Calculated properties

| compound | space group | system | functional | remark | result |
|---|---|---|---|---|---|
| Q³ α-cristobalite SiO2(101) surface (4.9 SiOH nm⁻²) | - | band of the Hf-O stretch of OH bonded to Hf (the highest in wavenumber of 3 such; one mode per cell) at the reacting site before the step Hf-O-H* + AlMe3 → Hf-O-AlMe2* + CH4 (earlier: HfCl4 binds at O-H and loses Cl as HCl, then H2O replaces the grafted group's Cl with OH, releasing HCl (three times)), cell covering 1.6 square nanometres | PBEsol | not checked against measurements; less sure, as it couples to atoms that were held; rough, from few k-points | infrared intensity (per cell, summed over both in-plane directions) 120 km/mol |
| wolfram | Im-3m | Rh on W's site at the 1/2⟨111⟩ 71° mixed dislocation, dislocation with b = 1/2⟨111⟩ lying along ⟨111⟩ in the (110) slip plane, defect–image distance 8.2 Å along the line | PBEsol | - | distance from Rh to its nearest atom (in the bulk) 2.75 Å; Löwdin charge of Rh (in the bulk) 0.24 e |
| AlN | P63mc | As on N's site at the threading mixed (a+c) dislocation, Burgers vector 1/3⟨11-23⟩, line along [0001], glide plane (1-100), lowest core structure found, one defect per 10.0 Å of line | HSE06 on r²SCAN geometries | not checked against measurements | transition level above the bulk valence band (+2/+1, in the bulk) 0.50 eV; transition level above the bulk valence band (+1/0, in the bulk) 1.20 eV |
| amorphous ternary oxide containing indium and gallium in a mole ratio of 1 to 2 | - | Ga atom (neighbours O at 1.95, 1.97, 1.98 and 2.12 Å; H at 1.59 Å; nearest metal Ga at 3.02 Å; 1.59 Å from the defect) at an O vacancy holding two H (charge 0; as two H on metals; the missing O was bonded to 3 Ga; nearest metals Ga at 1.9 Å, Ga at 2.3 Å, Ga at 2.4 Å, Ga at 2.9 Å and Ga at 3.0 Å) | r²SCAN | such values missed their lab check; a learned potential made the glass | quadrupole coupling C_Q of ⁷¹Ga -23.4 MHz; field-gradient asymmetry η 0.66 |
| clean Si0.75Ge0.25(001)-2×1 | - | band of the Si-H stretch of SiH bonded to three Si (one mode per cell) at the reacting site after the step AsH3(g) → AsH2* + H* (at the two atoms of one dimer (bare Si and bare Si)), 2.4 nm² cell | r²SCAN+rVV10 | the product may have lower forms | harmonic wavenumber 2161 cm-1; anharmonic wavenumber (Morse estimate) 2082 cm-1; harmonic wavenumber with D in place of H 1555 cm-1 |
| F transfer to the surface (RuF5* → RuF4* + F*) on the Al-terminated RuAl(100) slab with a preadsorbed Ru layer of 22.3 atoms nm⁻² | - | 1.07 nm² of surface per periodic cell | harmonic transition-state theory on RPBE//rev-vdW-DF2 | the layer rearranges into a lower form than its reference; an adsorbed state may be short-lived; it may split as it lands; the layer has a lower arrangement that the search missed; counts from the reactant's rearranged layer; the layer is metastable; may be too fast, as any rise to the separated fragments isn't counted; further bonds break past the saddle | log10 of the forward rate constant in s⁻¹ (200 °C) -1.0; log10 of the forward rate constant in s⁻¹ (300 °C) 1.4; log10 of the forward rate constant in s⁻¹ (400 °C) 3.1 |
| amorphous Ga-Zn oxide (Ga:Zn = 5:1) | - | Ga atom (with a share of the trapped electrons; neighbours O at 1.86, 1.89 and 1.91 Å; nearest metal Ga at 2.40 Å; 1.43 Å from the defect) at an O vacancy with one H 2.2 Å away (charge -1; as H on metal; the missing O was bonded to 2 Ga and 1 Zn; the metals nearest to the vacant site are Ga at 1.4 Å, Ga at 1.6 Å, Zn at 2.4 Å, Ga at 2.7 Å and Zn at 3.1 Å) | r²SCAN | a learned potential made the glass; metals trap two of the electrons | gain of s electrons in the atom's sphere (relative to the same atom without the defect) 0.08 |
| reaction HfH(cyclo[CCHCHCHCH])(Cp)* → HfH(Cp)* + cyclo[CCHCHCHCH]* on Hf/N-terminated HfN(100) | - | - | r²SCAN+rVV10//rev-vdW-DF2 | this method puts whole depositions too far uphill | reaction energy (each species adsorbed separately) 0.98 eV |